DFT (PBE) predicts that rhombohedral Ni₂KS₃ in No. 166 has a density of 3.33 g/cm³, an energy above competing phases of 8 meV/atom and a cohesive energy of 3.88 eV/atom. r2SCAN meta-GGA gives scheelite-type ThGeO₄ a density of 7.99 g/cm³, an energy above competing phases of -8 meV/atom and a cohesive energy of 6.55 eV/atom. Measurements on it find a density of 7.98 g/cm³ (scheelite (α), directly measured density). r2SCAN+rVV10 predicts that trigonal Sn₂GeTe₃ in No. 164 has a density of 6.45 g/cm³, an energy above competing phases of 21 meV/atom and a cohesive energy of 3.27 eV/atom. r2SCAN+U predicts that tetragonal MnCs₂BrCl₄ in No. 123 has a density of 3.15 g/cm³ and an energy above competing phases of 41 meV/atom. r2SCAN+rVV10 gives orthorhombic ZnPb₂F₆ in No. 41 a density of 7.96 g/cm³, an energy above competing phases of -12 meV/atom and a cohesive energy of 4.08 eV/atom. DFT (PBE) gives cubic BeRb₂F₄ in No. 227 a density of 3.49 g/cm³, an energy above competing phases of 179 meV/atom and a cohesive energy of 4.29 eV/atom. r2SCAN+U predicts that orthorhombic Mn₂Sr₂O₅ in No. 38 has a density of 4.98 g/cm³ and an energy above competing phases of 97 meV/atom. r2SCAN meta-GGA gives orthorhombic AuAgK₂F₈ in No. 69 a density of 4.42 g/cm³, an energy above competing phases of 1 meV/atom and a cohesive energy of 3.20 eV/atom. r2SCAN meta-GGA gives rhombohedral AlYF₆ in No. 148 a density of 3.26 g/cm³, an energy above competing phases of 42 meV/atom and a cohesive energy of 5.76 eV/atom. r2SCAN+rVV10 predicts that monoclinic ZnK₂Br₄ in No. 4 has a density of 3.43 g/cm³ and a cohesive energy of 2.95 eV/atom. DFT (PBE) predicts that cubic AlRuVNb in No. 216 has a density of 7.42 g/cm³, an energy above competing phases of 68 meV/atom, a cohesive energy of 6.00 eV/atom and a states at Fermi level of 0.26 per eV per atom. r2SCAN+rVV10 gives trigonal EuLi₃Sb₂ in No. 164 a density of 5.15 g/cm³, an energy above competing phases of 24 meV/atom, a cohesive energy of 3.04 eV/atom and a states at Fermi level of 0.63 per eV per atom.